Task: estimate the r2SCAN with spin-orbit coupling result for CsGe2Br5 (Cm).
Answer: r2SCAN Rashba coefficient αR at the CBM 0.24 eV Å, r²SCAN single-axis weight of the spin polarisation at the bottom of the conduction band 96 %, r2SCAN overall share of conduction-band-edge spins along a single axis 92 % and valley splitting Δv of the valence band edge at the r²SCAN level 0.000 meV